DFT results

crystal; case; method; remark; surface density of contacts between the film's N and the electrode's Ru [per nm²]; minimum distance between N in the film and Ru in the electrode [Å]; interatomic distance averaged over N(film)···Ru(electrode) contacts [Å]; surface density of contacts between the film's Al and the electrode's Ru [per nm²]; minimum distance between Al in the film and Ru in the electrode [Å]; interatomic distance averaged over Al(film)···Ru(electrode) contacts [Å]
wurtzite AlN(0001) capacitor with Ru(0001) electrodes under short-circuit boundary conditions; 8 cation planes thick, hcp Ru strained to fit the film, abrupt single-domain model, with 2/3 N added for each outermost cation at its top interface, polarized toward the top interface, at the interface that the polarization points away from; r2SCAN+rVV10; not checked against measurements; 12.0; 2.19; 2.20; 16.0; 2.83; 2.92